{"compound": "a-InZnO (In:Zn = 2:1)", "system": "In atom (bonded to 5 O; 3.28 Å from the defect) at interstitial H (charge +1; as a hydroxyl; nearest metals Zn at 2.4 Å, In at 2.5 Å, Zn at 2.5 Å, In at 2.9 Å and Zn at 3.1 Å)", "method": "r2SCAN", "remark": "not checked against measurements; a learned potential made the glass; without the cell's charged background, about 0.2 eV higher per unit of positive charge; with the core hole its sign may differ", "initial-state contribution to the In 1s binding energy shift from the average over In atoms in the defect-free film [eV]": 0.24, "initial-state ΔBE(In 1s) vs. the same atom without the defect [eV]": 0.12}
{"compound": "amorphous mixed oxide of indium, gallium and zinc in the atomic proportions 2:1:3", "system": "In atom (bonded to 5 O and 1 H; to 6 O without the defect; 1.96 Å from the defect) at an O vacancy holding two H (charge 0; as two H on metals; the missing O was bonded to 3 In and 1 Zn; nearest metals In at 2.0 Å, In at 2.1 Å, Zn at 2.5 Å, In at 2.6 Å and Zn at 3.2 Å)", "method": "r2SCAN", "remark": "not checked against measurements; a learned potential made the glass; with the core hole its sign may differ", "initial-state contribution to the In 1s binding energy shift from the average over In atoms in the defect-free film [eV]": 0.33, "initial-state ΔBE(In 1s) vs. the same atom without the defect [eV]": 0.21}
{"compound": "a-InGaO (In:Ga = 1:1)", "system": "In atom (bonded to 5 O; 3.03 Å from the defect) at interstitial H (charge -1; as H on metal; nearest metals Ga at 1.8 Å, In at 2.1 Å, In at 2.3 Å, In at 3.0 Å and Ga at 3.3 Å)", "method": "r2SCAN", "remark": "not checked against measurements; a learned potential made the glass; usually not the lowest form at this charge; without the cell's charged background, about 0.2 eV higher per unit of positive charge; with the core hole its sign may differ", "initial-state contribution to the In 1s binding energy shift from the average over In atoms in the defect-free film [eV]": -0.50, "initial-state ΔBE(In 1s) vs. the same atom without the defect [eV]": -0.09}
{"compound": "a-InZnO (In:Zn = 1:3)", "system": "In atom (bonded to 6 O; 2.46 Å from the defect) at interstitial H (charge +1; as a hydroxyl; nearest metals Zn at 2.4 Å, In at 2.5 Å, Zn at 2.5 Å, In at 2.6 Å and Zn at 3.0 Å)", "method": "r2SCAN", "remark": "not checked against measurements; a learned potential made the glass; without the cell's charged background, about 0.2 eV higher per unit of positive charge; with the core hole its sign may differ", "initial-state contribution to the In 1s binding energy shift from the average over In atoms in the defect-free film [eV]": 0.18, "initial-state ΔBE(In 1s) vs. the same atom without the defect [eV]": 0.04}
{"compound": "a-InZnO (In:Zn = 1:2)", "system": "In atom (bonded to 6 O; to 5 O without the defect; 2.49 Å from the defect) at interstitial H (charge +1; as a hydroxyl; nearest metals In at 2.5 Å, In at 2.5 Å, In at 2.6 Å, In at 2.7 Å and In at 3.5 Å)", "method": "r2SCAN", "remark": "not checked against measurements; a learned potential made the glass; includes a lasting rearrangement of the glass; without the cell's charged background, about 0.2 eV higher per unit of positive charge; with the core hole its sign may differ", "initial-state contribution to the In 1s binding energy shift from the average over In atoms in the defect-free film [eV]": -0.20, "initial-state ΔBE(In 1s) vs. the same atom without the defect [eV]": -0.29}
{"compound": "a-InZnO (In:Zn = 5:1)", "system": "In atom (neighbours O at 2.07, 2.14, 2.15, 2.15 and 2.19 Å; nearest metal Zn at 3.02 Å; 2.54 Å from the defect) at an O vacancy (charge +2; the missing O was bonded to 2 In and 1 Zn; nearest metals Zn at 2.1 Å, In at 2.5 Å, In at 2.5 Å, Zn at 2.6 Å and In at 3.4 Å)", "method": "r2SCAN", "remark": "not checked against measurements; a learned potential made the glass; without the cell's charged background, about 0.2 eV higher per unit of positive charge; with the core hole its sign may differ", "initial-state contribution to the In 1s binding energy shift from the average over In atoms in the defect-free film [eV]": 0.05, "initial-state ΔBE(In 1s) vs. the same atom without the defect [eV]": 0.52}
{"compound": "amorphous In-Ga-Zn oxide (In:Ga:Zn = 4:1:1)", "system": "In atom (bonded to 5 O; 3.46 Å from the defect) at an O vacancy (charge 0; the missing O was bonded to 4 In; nearest metals In at 1.8 Å, In at 2.1 Å, In at 2.2 Å, In at 2.8 Å and In at 3.5 Å)", "method": "r2SCAN", "remark": "not checked against measurements; a learned potential made the glass; includes a lasting rearrangement of the glass; with the core hole its sign may differ", "initial-state contribution to the In 1s binding energy shift from the average over In atoms in the defect-free film [eV]": 0.38, "initial-state ΔBE(In 1s) vs. the same atom without the defect [eV]": 0.02}
{"compound": "amorphous-phase InGaZnO₄", "system": "In atom (bonded to 5 O; 2.91 Å from the defect) at an O vacancy holding one H (charge -1; as H on metal; the missing O was bonded to 3 In; nearest metals In at 1.7 Å, In at 1.8 Å, In at 2.2 Å, Zn at 3.1 Å and In at 3.2 Å)", "method": "r2SCAN", "remark": "not checked against measurements; a learned potential made the glass; it may ionize in a larger cell; metals trap two of the electrons, and in HSE06 such forms are almost never as stable as charge +1; without the cell's charged background, about 0.2 eV higher per unit of positive charge; with the core hole its sign may differ", "initial-state contribution to the In 1s binding energy shift from the average over In atoms in the defect-free film [eV]": -0.02, "initial-state ΔBE(In 1s) vs. the same atom without the defect [eV]": -0.09}
{"compound": "amorphous mixed oxide of indium, gallium and zinc in the atomic proportions 2:3:1", "system": "In atom (bonded to 5 O; to 6 O without the defect; 2.51 Å from the defect) at an O vacancy (charge 0; the missing O was bonded to 2 In and 1 Ga; nearest metals Ga at 1.5 Å, In at 1.7 Å, In at 2.5 Å, Ga at 2.8 Å and Zn at 3.1 Å)", "method": "r2SCAN", "remark": "not checked against measurements; a learned potential made the glass; with the core hole its sign may differ", "initial-state contribution to the In 1s binding energy shift from the average over In atoms in the defect-free film [eV]": -0.02, "initial-state ΔBE(In 1s) vs. the same atom without the defect [eV]": 0.16}
{"compound": "amorphous mixed oxide of indium, gallium and zinc in the atomic proportions 5:1:3", "system": "In atom (bonded to 6 O; 3.71 Å from the defect) at interstitial H (charge -1; as H on metal; nearest metals Zn at 1.7 Å, In at 1.9 Å, In at 2.7 Å, In at 3.3 Å and Ga at 3.3 Å)", "method": "r2SCAN", "remark": "not checked against measurements; a learned potential made the glass; usually not the lowest form at this charge; without the cell's charged background, about 0.2 eV higher per unit of positive charge; with the core hole its sign may differ", "initial-state contribution to the In 1s binding energy shift from the average over In atoms in the defect-free film [eV]": 0.22, "initial-state ΔBE(In 1s) vs. the same atom without the defect [eV]": -0.23}
{"compound": "a-InGaO (In:Ga = 2:1)", "system": "In atom (bonded to 6 O; 2.77 Å from the defect) at interstitial H (charge +1; as a hydroxyl; nearest metals In at 2.5 Å, In at 2.6 Å, In at 2.8 Å, Ga at 2.8 Å and In at 3.1 Å)", "method": "r2SCAN", "remark": "not checked against measurements; a learned potential made the glass; without the cell's charged background, about 0.2 eV higher per unit of positive charge; with the core hole its sign may differ", "initial-state contribution to the In 1s binding energy shift from the average over In atoms in the defect-free film [eV]": -0.08, "initial-state ΔBE(In 1s) vs. the same atom without the defect [eV]": 0.28}
{"compound": "a-InGaO (In:Ga = 3:1)", "system": "In atom (bonded to 6 O; 2.65 Å from the defect) at interstitial H (charge -1; as a hydroxyl; nearest metals In at 2.3 Å, In at 2.4 Å, In at 2.7 Å, In at 2.9 Å and In at 2.9 Å)", "method": "r2SCAN", "remark": "not checked against measurements; a learned potential made the glass; metals trap two of the electrons, and in HSE06 such forms are almost never as stable as charge +1; without the cell's charged background, about 0.2 eV higher per unit of positive charge; with the core hole its sign may differ", "initial-state contribution to the In 1s binding energy shift from the average over In atoms in the defect-free film [eV]": -0.03, "initial-state ΔBE(In 1s) vs. the same atom without the defect [eV]": -0.01}
{"compound": "amorphous mixed oxide of indium, gallium and zinc in the atomic proportions 1:1:2", "system": "In atom (bonded to 5 O; 3.20 Å from the defect) at interstitial H (charge -1; as a hydroxyl; nearest metals Zn at 2.5 Å, Zn at 2.6 Å, Ga at 2.7 Å, In at 2.9 Å and Zn at 3.0 Å)", "method": "r2SCAN", "remark": "not checked against measurements; a learned potential made the glass; metals trap two of the electrons, and in HSE06 such forms are almost never as stable as charge +1; includes a lasting rearrangement of the glass; without the cell's charged background, about 0.2 eV higher per unit of positive charge; with the core hole its sign may differ", "initial-state contribution to the In 1s binding energy shift from the average over In atoms in the defect-free film [eV]": 0.06, "initial-state ΔBE(In 1s) vs. the same atom without the defect [eV]": 0.27}
{"compound": "amorphous mixed oxide of indium, gallium and zinc in the atomic proportions 5:1:6", "system": "In atom (bonded to 5 O and 1 H; to 6 O without the defect; 1.93 Å from the defect) at an O vacancy holding one H (charge +1; as H on metal; the missing O was bonded to 2 In and 2 Zn; nearest metals Zn at 1.7 Å, In at 2.0 Å, In at 2.6 Å, Zn at 2.8 Å and Zn at 3.0 Å)", "method": "r2SCAN", "remark": "not checked against measurements; a learned potential made the glass; without the cell's charged background, about 0.2 eV higher per unit of positive charge; with the core hole its sign may differ", "initial-state contribution to the In 1s binding energy shift from the average over In atoms in the defect-free film [eV]": 0.34, "initial-state ΔBE(In 1s) vs. the same atom without the defect [eV]": 0.44}
{"compound": "amorphous mixed oxide of indium, gallium and zinc in the atomic proportions 1:2:1", "system": "In atom (bonded to 5 O; 2.81 Å from the defect) at interstitial H (charge +1; as a hydroxyl; nearest metals Ga at 2.4 Å, Ga at 2.4 Å, Zn at 2.6 Å, Zn at 2.7 Å and In at 2.8 Å)", "method": "r2SCAN", "remark": "not checked against measurements; a learned potential made the glass; without the cell's charged background, about 0.2 eV higher per unit of positive charge; with the core hole its sign may differ", "initial-state contribution to the In 1s binding energy shift from the average over In atoms in the defect-free film [eV]": -0.23, "initial-state ΔBE(In 1s) vs. the same atom without the defect [eV]": 0.18}
{"compound": "amorphous-phase In₂O₃", "system": "In atom (bonded to 6 O; 2.65 Å from the defect) at an O vacancy (charge +2; the missing O was bonded to 4 In; nearest metals In at 2.2 Å, In at 2.6 Å, In at 2.7 Å, In at 2.8 Å and In at 3.6 Å)", "method": "r2SCAN", "remark": "not checked against measurements; a learned potential made the glass; includes a lasting rearrangement of the glass; without the cell's charged background, about 0.2 eV higher per unit of positive charge; with the core hole its sign may differ", "initial-state contribution to the In 1s binding energy shift from the average over In atoms in the defect-free film [eV]": 0.19, "initial-state ΔBE(In 1s) vs. the same atom without the defect [eV]": 0.40}
{"compound": "amorphous mixed oxide of indium, gallium and zinc in the atomic proportions 2:1:2", "system": "In atom (bonded to 5 O; 2.25 Å from the defect) at an O vacancy (charge +2; the missing O was bonded to 3 In and 1 Zn; nearest metals Zn at 2.0 Å, In at 2.2 Å, In at 2.6 Å, Zn at 2.8 Å and In at 3.2 Å)", "method": "r2SCAN", "remark": "not checked against measurements; a learned potential made the glass; without the cell's charged background, about 0.2 eV higher per unit of positive charge; with the core hole its sign may differ", "initial-state contribution to the In 1s binding energy shift from the average over In atoms in the defect-free film [eV]": 0.13, "initial-state ΔBE(In 1s) vs. the same atom without the defect [eV]": -0.34}